DFT results

- Ge(100)-(2×1), with one H on each dimer atom, reaction Ge-H* + GaMe3 → Ge-GaMe2* + CH4 (ligand exchange on a hydrogen-ended surface), 1.28 nm² cell: r²SCAN+rVV10 (remark: not checked against measurements) adsorption energy of the reactant before it reacts (negative values mean binding) -0.52 eV, reaction energy from separated reactants to separated products -1.13 eV, reaction energy from separated reactants to adsorbed products, before desorption -1.30 eV, desorption energy of the gaseous product 0.16 eV
- wurtzite GaN [P63mc], Sc on Ga's site next to interstitial N, charge -1, atom: N with 1 N at 1.45 Å, 2 Ga at 1.80 to 2.17 Å and 1 Sc at 1.99 Å, part of the defect: r²SCAN ΔSCF (remark: such values missed their lab check) N 1s core-electron binding energy shift (ΔCEBE) relative to the pristine lattice -1.03 eV, initial-state component of the nitrogen 1s XPS chemical shift, referenced to the defect-free host -1.31 eV, screening contribution to the N 1s binding-energy shift with respect to the pristine crystal 0.28 eV
- SiH3Cl(ads) → SiH2Cl(ads) + H(ads) on TaSi2(10-12) (Si termination, I precoverage 6.5 nm⁻²), slab area 1.53 × 10⁻¹⁴ cm² per cell: RPBE//rev-vdW-DF2 (remark: the surface itself rearranges; an adsorbed state may be short-lived; the barrier may be far too high, as the path may not begin at the reactant's lowest pose; the layer rearranges into a higher form than its reference, and a lower one may exist; the search may have missed a lower arrangement of the layer; getting through the layer probably has a higher barrier; the reactant is unbound in this method, so this means little) intrinsic activation energy of the surface step, from the adsorbed reactant 1.85 eV
- beta-silicon nitride [No. 176], complex formed by substitutional phosphorus on the silicon site and substitutional phosphorus on the silicon site, spin-polarized, total moment 0 μB at charge state 0 and 1 μB at charge state -1: DD-r²SCAN (remark: it has rearranged away from the named sites; one charge is never the lowest (negative U)) generalised configuration coordinate offset ΔQ between the 0 and -1 charge states 2.94 amu^½ Å, largest atomic displacement between the 0 and -1 charge states 0.43 Å
- clean m-HfO2(001), C atom (bonded to 3 H and Ga; one of 2 alike) of intact adsorbed GaMe3, surface concentration Γ = 0.95 nm⁻²: r²SCAN ΔSCF on r²SCAN+rVV10 geometries (remark: not checked against measurements; the surface is metastable, as it has a lower form) C 1s core-electron binding energy shift (ΔCEBE) from C attached to 3 H and one Ga in gaseous Me3Ga -0.50 eV, C 1s initial-state shift with respect to C bound to 3 H and Ga in the gas-phase GaMe3 molecule 0.53 eV, C 1s CLS final-state contribution (ref. C bonded to 3 H and Ga, gaseous TMGa) -1.03 eV
- cubic RuSi (ruthenium monosilicide) [No. 221], manganese diffusion via vacancies, substitutional on the Ru site, paired with V_Ru: RPBE on r²SCAN geometries (remark: not checked against measurements; an upper bound; sensitive to the numerical settings; activation energies built on it missed their lab check) migration barrier in all three dimensions 3.71 eV, E_saddle,max (solute hops) − E_min (solute–vacancy pair) 3.71 eV
- nitrogen vacancy near the Al2SiO5/GaN(0001) interface, 4.1 Å deep in GaN from interface 1, the Ga-polar (0001) face of GaN in contact with Al2SiO5, 4-fold Ga coordinated: HSE06 hybrid DFT (remark: one site in one model; a metastable level; this method missed its lab check) thermodynamic charge transition level ε(+3/+2) referenced to the GaN valence band maximum 0.45 eV, conduction band minimum of GaN minus the (+3/+2) charge transition level 2.76 eV, defect level (+3/+2) above E_V of a-Al2SiO5 1.23 eV, thermodynamic transition level (+3/+2), energy below the conduction band minimum of amorphous Al2SiO5 4.48 eV, thermodynamic charge transition level ε(+2/+1) referenced to the GaN valence band maximum 0.38 eV, conduction band minimum of GaN minus the (+2/+1) charge transition level 2.83 eV
- interstitial C near the interface of SiO2 with the polar 4H-SiC faces, (0001) and (000-1), 4.5 Å into amorphous SiO2 from interface 2 (C face, (000-1), of 4H-SiC), bonded to 1 O + 1 Si at charge +2 and to 1 O + 2 Si at charge -2: TASK (remark: one site in one model; includes a wider rearrangement of the stack; the same calculation in HSE06 missed its lab check) defect level (+1/0) above E_V of 4H-SiC 0.30 eV